{"formula": "Ge37Sb25S38 glass", "xc": "r2SCAN meta-GGA", "remark": "a learned potential made the glass", "static dielectric constant": 20.476}
{"formula": "Si0.3Zr0.27Hf0.24Al0.19O1.138N0.511 glass", "xc": "r2SCAN meta-GGA", "remark": "a learned potential made the glass", "static dielectric constant": 16.275}
{"formula": "amorphous Si78Al14B8 oxynitride with 14% N", "xc": "r2SCAN meta-GGA", "remark": "a learned potential made the glass", "static dielectric constant": 4.707}
{"formula": "(HfO2)0.84(SrO)0.16 glass", "xc": "r2SCAN meta-GGA", "remark": "a learned potential made the glass", "static dielectric constant": 18.828}
{"formula": "amorphous Si39Se61", "xc": "r2SCAN meta-GGA", "remark": "a learned potential made the glass", "static dielectric constant": 6.313}
{"formula": "(TiO2)0.351(Ga2O3)0.17(GeO2)0.246(SiO2)0.234 glass", "xc": "r2SCAN meta-GGA", "remark": "a learned potential made the glass", "static dielectric constant": 10.069}
{"formula": "(Ta2O5)0.786(HfO2)0.214 glass", "xc": "r2SCAN meta-GGA", "remark": "a learned potential made the glass", "static dielectric constant": 19.058}
{"formula": "Ge30Te40Se30 glass (at.%)", "xc": "r2SCAN meta-GGA", "remark": "a learned potential made the glass", "static dielectric constant": 16.336}
{"formula": "Al0.5B0.5O1.036N0.309 glass", "xc": "r2SCAN meta-GGA", "remark": "a learned potential made the glass", "static dielectric constant": 6.446}
{"formula": "Si37C31N14H18 glass (at.%, density 2.300 g/cm³)", "xc": "r2SCAN meta-GGA", "remark": "a learned potential made the glass", "static dielectric constant": 8.387}
{"formula": "amorphous In72Si19Zn9 oxide", "xc": "r2SCAN meta-GGA", "remark": "a learned potential made the glass", "static dielectric constant": 12.690}
{"formula": "(HfO2)0.718(Al2O3)0.147(ZrO2)0.106(Sc2O3)0.029 glass", "xc": "r2SCAN meta-GGA", "remark": "a learned potential made the glass", "static dielectric constant": 17.754}
{"formula": "Al0.6Si0.21B0.19O1.332N0.182 glass", "xc": "r2SCAN meta-GGA", "remark": "a learned potential made the glass", "static dielectric constant": 6.838}
{"formula": "Si0.7Al0.3O0.521N0.886 glass", "xc": "r2SCAN meta-GGA", "remark": "a learned potential made the glass", "static dielectric constant": 8.459}
{"formula": "(Nb2O5)0.099(TeO2)0.901 glass", "xc": "r2SCAN meta-GGA", "remark": "a learned potential made the glass", "static dielectric constant": 25.668}
{"formula": "(Ta2O5)0.495(Al2O3)0.306(BaO)0.198 glass", "xc": "r2SCAN meta-GGA", "remark": "a learned potential made the glass", "static dielectric constant": 12.318}